RPBE//rev-vdW-DF2 gives the reaction SiHCl3* → SiHCl2* + Cl* on Co/Si-terminated CoSi(100) precovered with 1.3 iPr-amd per nm² (1.56 nm² cell, iPr-amd: N,N'-diisopropylacetamidinate) (remark: the saddle is mainly another motion than the bond's breaking) a transition-state energy relative to the separately adsorbed products of 1.75 eV.
rev-vdW-DF2 gives HCHO* → HCO* + H* on Ir(111) already carrying 7.8 × 10¹⁴ Cl adatoms/cm² (lateral cell area: 1.03 nm²) (remark: this method missed its lab check on clean surfaces' barriers; the layer rearranges into a higher form than its reference, and a lower one may exist; the search may have missed a lower arrangement of the layer) a transition-state energy relative to the separately adsorbed products of 0.61 eV.
optB88-vdW//rev-vdW-DF2 predicts that SiH₂Cl₂* → SiH₂Cl* + Cl* on the Si-terminated tetragonal WSi₂(112) surface with 4.8 CH₃/nm² preadsorbed (lateral cell area: 1.24 nm²) (remark: the same calculation in rev-vdW-DF2 missed its lab check on clean surfaces' barriers; the surface itself rearranges; the layer rearranges into a higher form than its reference, and a lower one may exist; the barrier may be too high, as the path starts above the reactants' lowest state) has a transition-state energy relative to the separately adsorbed products of 1.14 eV.
rev-vdW-DF2 gives the bond scission CH₃CH₂I(a) → CH₃CHI(a) + H(a) on Mo(110) with an ethylbenzene adlayer of 1.7 molecules/nm² (1.75 nm² cell, PhEt: ethylbenzene) (remark: this method missed its lab check on clean surfaces' barriers; an adsorbed state may be short-lived; the barrier may be far too high, as the path may not begin at the reactant's lowest pose; the layer rearranges into a higher form than its reference, and a lower one may exist; the search may have missed a lower arrangement of the layer; the path may rise further; only an estimate, as no saddle converged; further bonds break past the saddle; the top lies below the separated reactants or products) a transition-state energy relative to the separately adsorbed products of -1.27 eV.
optB88-vdW//rev-vdW-DF2 predicts that the reaction SiH3CH3* → CH3* + SiH3* on Si-terminated Mo3Si(110) precovered with 5.9 I per nm² (1.35 nm² cell) (remark: the same calculation in rev-vdW-DF2 missed its lab check on clean surfaces' barriers; an adsorbed state may be short-lived; the layer rearranges into a higher form than its reference, and a lower one may exist) has a transition-state energy relative to the separately adsorbed products of 0.30 eV.
RPBE//rev-vdW-DF2 predicts that CH₃OH* → CH₃* + OH* on CO-precovered Ru(10-15) (8.9 CO/nm²) (lateral cell area: 1.35 nm²) (remark: the layer rearranges into a higher form than its reference, and a lower one may exist; the search may have missed a lower arrangement of the layer) has a transition-state energy relative to the separately adsorbed products of 1.47 eV, a transition-state energy referenced to the vapor-phase reactant of 1.89 eV and a change in transition-state energy from the clean surface, with both energies relative to the gas of 0.99 eV.
optB88-vdW//rev-vdW-DF2 gives the surface reaction Ir(CH₂CHCH₂)* → Ir(CH₂CHCH)* + H* over IrSi(011), Si-terminated, axes b < a < c, with a preadsorbed Si density of 15.3 per nm² (lateral cell area: 1.57 nm²) (remark: the same calculation in rev-vdW-DF2 missed its lab check on clean surfaces' barriers; the surface itself rearranges; the layer is metastable) a transition-state energy relative to the separately adsorbed products of 2.28 eV.
rev-vdW-DF2 predicts that the surface reaction SiH₂I₂_ad → SiH₂I_ad + I_ad on Si-terminated NbSi₂(10-12) in the presence of 16.3 coadsorbed F per nm² (lateral cell area: 1.53 nm²) (remark: this method missed its lab check on clean surfaces' barriers; the surface itself rearranges; the layer rearranges into a higher form than its reference, and a lower one may exist; an adsorbed state may be short-lived; the layer has a lower arrangement that the search missed; may include a further rebuilding of the surface; only an estimate, as no saddle converged) has a transition-state energy relative to the separately adsorbed products of 1.36 eV.
RPBE//rev-vdW-DF2 gives Si₃H₈(ads) → SiH₃SiHSiH₃(ads) + H(ads) on Si-terminated PtSi(011), axes b < a < c, at an F precoverage of 5.1 nm⁻² (lateral cell area: 1.58 nm²) a transition-state energy relative to the separately adsorbed products of 0.23 eV.